Computed values

[HSE06] PtNiSb4 (platinum nickel antimonide) [P2/m, monoclinic], (110) surface plane, 6.3 Å thick: calculated energy band gap = 0.32 eV